Computed values

With DFT (r2SCAN), we obtain for tetragonal beryllium silver tin oxide BeAg2SnO4 (space group I-4) a theoretical density of 6.538 g/cc, a mean nearest-neighbor separation of 1.869 Å, a unit-cell edge length a of 5.052 Å, a c-axis lattice parameter of 8.109 Å and an average distance from the Sn site to its 4 nearest neighbors of 1.961 Å. Calculations on orthorhombic silver tantalum telluride AgTaTe3 (space group Cmcm) with DFT (r2SCAN) yield a theoretical density of 8.503 g/cc, a mean nearest-neighbor separation of 2.811 Å, a unit-cell edge length a of 3.792 Å, a b lattice parameter of 15.56 Å, a c-axis lattice parameter of 8.891 Å and an average first-shell bond length around the Te site of 3.178 Å. Calculations on cubic CoPS (space group P213) with DFT (r2SCAN) yield a theoretical density of 5.132 g/cc, a mean nearest-neighbor separation of 2.183 Å, a unit-cell edge length a of 5.404 Å and an average bond length from S to its 4 closest atoms of 2.241 Å. As measured, CoPS (pyrite-type derivative, tetragonal) has a density of 5.08 g/cm³ (298 K, X-ray density). Calculations on monoclinic CsHS (space group P21/m) with DFT (r2SCAN) yield a theoretical density of 2.951 g/cc, a mean nearest-neighbor separation of 1.972 Å, a unit-cell edge length a of 4.880 Å, a b lattice parameter of 5.392 Å, a c-axis lattice parameter of 7.265 Å and a β angle of the conventional unit cell of 102.3 °. With DFT (PBEsol), we obtain for Ge5S2Se2Te (space group R3m) a theoretical density of 5.469 g/cc, a mean nearest-neighbor separation of 2.656 Å, a unit-cell edge length a of 3.911 Å, a c-axis lattice parameter of 49.00 Å and an average distance from the Ge site to its 6 nearest neighbors of 2.796 Å. Calculations on tetragonal copper fluoride CuF (space group I4/mmm) with r²SCAN+rVV10 yield a theoretical density of 6.002 g/cc, a mean nearest-neighbor separation of 2.142 Å, a unit-cell edge length a of 3.001 Å, a c-axis lattice parameter of 10.14 Å and an average first-shell bond length around the Cu site of 2.142 Å. Calculations on orthorhombic rubidium tantalum niobium oxide Rb2TaNbO6 (space group Imm2) with DFT (r2SCAN) yield a theoretical density of 6.644 g/cc, a mean nearest-neighbor separation of 2.091 Å, a unit-cell edge length a of 5.799 Å, a b lattice parameter of 8.002 Å, a c-axis lattice parameter of 5.825 Å and an average distance from the Rb site to its 12 nearest neighbors of 2.882 Å. With DFT (r2SCAN), we obtain for rhombohedral potassium lutetium bromide K3LuBr6 (space group R3) a theoretical density of 3.427 g/cc, a mean nearest-neighbor separation of 2.902 Å, a unit-cell edge length a of 7.985 Å, a c-axis lattice parameter of 20.32 Å and an average distance from the K site to its 6 nearest neighbors of 3.310 Å. With DFT (r2SCAN), we obtain for monoclinic BaSrAu4Ag2Zn4 (space group C2/m) a theoretical density of 9.632 g/cc, a mean nearest-neighbor separation of 2.771 Å, a unit-cell edge length a of 16.55 Å, a b lattice parameter of 4.506 Å, a c-axis lattice parameter of 7.796 Å and a β angle of the conventional unit cell of 117.9 °. Calculations on Rb2SeF6 (space group Fm-3m) with hybrid DFT (HSE06) yield a theoretical density of 3.553 g/cc, a mean nearest-neighbor separation of 2.197 Å, a unit-cell edge length a of 8.795 Å and an average first-shell bond length around the F site of 1.933 Å. With DFT (r2SCAN), we obtain for rhombohedral Na2PbSe2O8 (space group R-3m) a theoretical density of 5.041 g/cc, a mean nearest-neighbor separation of 1.842 Å, a unit-cell edge length a of 5.579 Å, a c-axis lattice parameter of 19.76 Å and an average distance from the Na site to its 10 nearest neighbors of 2.738 Å. Calculations on Y6C2NO3 (space group C2/m) with DFT (r2SCAN) yield a theoretical density of 5.749 g/cc, a mean nearest-neighbor separation of 2.446 Å, a unit-cell edge length a of 6.038 Å, a b lattice parameter of 10.46 Å, a c-axis lattice parameter of 6.012 Å and a β angle of the conventional unit cell of 109.5 °.